HSE06 run on Mg₃Hf₂TaN₆ (#12) finished: theoretical bandgap = 0.00 eV
r2SCAN run on Sc₄IrCu₂Zn (#166), neutral Zn-site vacancy (VZn), 32-atom cell finished: mean outward relaxation of the nearest neighbours around the defect = 0.010 Å, largest host-atom relaxation distance = 0.109 Å
HSE12s run on Ru₆Al₅P(001) (#71), 18.8 Å film finished: density of states N(E) averaged over approximately EF ± 0.2 eV = 0.396 states/eV per atom
PBEsol run on Nb₅V₂CN₆ (#156), P at the N position (P_N) (site 2 of 6), 16.7% P finished: density of states N(E) averaged over approximately EF ± 0.4 eV = 0.333 states/eV per atom
HSE06 run on SnTe3 (P4/nmm), (100) surface, 6.6 Å film (remark: doubtful: it includes the strain energy of another functional's geometry) finished: surface formation energy = 0.19 J m⁻²
HSE06 run on TaNb4Se2S2 (C2/m), neutral Ta-on-Se antisite, 27-atom cell finished: density of states N(E) averaged over approximately EF ± 0.4 eV = 0.416 states/eV per atom
PET-OMAD-S (machine-learned potential) run on Sr₄Al₅Ga (#38) finished: formation energy per atom = -0.25 eV atom⁻¹
HSE03 run on Ce₂In (#194) finished: density of states N(E) averaged over approximately EF ± 0.2 eV = 0.596 states/eV per atom, spin polarization ratio near the Fermi energy = 35.43 %, maximum local spin moment = 1.304 μB
LDA run on YInO3 (P63cm), S substituting for O (site 3 of 4), 1 in 18 (remark: doubtful: it includes the strain energy of another functional's geometry) finished: substitution energy = 4.11 eV
PBEsol run on Zr₆InAl (#200), neutral In-site vacancy (VIn), 32-atom cell finished: density of states N(E) averaged over approximately EF ± 0.4 eV = 1.144 states/eV per atom
PET-OMAD-S+D3(BJ) (machine-learned potential) run on Mg₃CdSeTe₃ (#38) finished: formation energy per atom = -0.70 eV atom⁻¹
r2SCAN+D3(BJ) run on Sn₆Ge₅Si (#156), Sb at the Sn position (SbSn) (site 4 of 6), 1 in 24 finished: substitution energy = 0.19 eV
HSE06 run on LaRhGa₆ (#123), neutral Ga-site vacancy (VGa) (5-fold site), 32-atom cell, from the pure elements (remark: doubtful: it includes the strain energy of another functional's geometry) finished: formation energy = 1.09 eV
r2SCAN+rVV10 run on WCo₅Pt₆(010) (#65), 17.0 Å film finished: work function = 4.92 eV
rVV10 run on Sc₂Ge₃S₃Te₃ (#160), Mn at the Sc position (MnSc) (3-fold site), 1 in 6 finished: substitution energy = 2.56 eV
r2SCAN+D3(BJ) run on BeHgS₂ (#122) finished: CBM effective mass = 0.24 m_0
r2SCAN run on SrCuBi (R3m), Ni substituting for Cu (7-fold site), 1 in 8 finished: density of states N(E) averaged over approximately EF ± 0.4 eV = 0.219 states/eV per atom
PET-MAD-S 1.6 (machine-learned potential) run on Ba₂IrAuGe (#129) finished: lowest ω_opt(Γ) (< 0 if imaginary) = 10.87 cm-1
PBEsol run on V₆Au (#148) (remark: without LO-TO splitting) finished: highest-frequency Γ mode without LO–TO splitting = 310 cm-1
PBEsol run on Hf₂Ge (#140), Ba at the Hf position (BaHf), 1 in 16 finished: substitution energy = 3.84 eV
rMS-RPBEl run on Ca₂Ni₄CuGe₃ (#115) finished: density of states N(E) averaged over approximately EF ± 0.4 eV = 0.629 states/eV per atom
PBEsol run on VFeIrPt (Pmmm), Os substituting for Fe, 1 in 8 (remark: doubtful) finished: substitution energy = 0.39 eV
HSE06 run on Mo2CrRuN4 (P3m1), (11-20) surface, 4.2 Å film finished: work function = 4.28 eV
HSE12 run on Pb₄S₂SeTe(101̄0) (#166), 3.7 Å film finished: theoretical bandgap = 1.26 eV